Sc(MeCp)3 adsorbed on α-cristobalite SiO2(101) with 4.9 single silanols per nm², molecular adsorption, coverage 0.61 nm⁻²
functional: HSE06-D3//r2SCAN+rVV10
remark: the same calculation in r2SCAN+rVV10 missed its lab check; partly dissociated, with a bond stretched by over 18%
adsorption energy (negative if bound): -1.23 eV